First-principles data

1. Al2Cu3Mg2 (space group R-3m): DFT-r2SCAN interband imaginary permittivity ε″ at 3 eV 20, interband imaginary permittivity ε″ at 5 eV 3.4
2. L21 HfFe2Si: DFT-r2SCAN mean Fe Bader volume 12.4 Å³, mean Hf Bader volume 11.6 Å³, mean Si Bader volume 13.7 Å³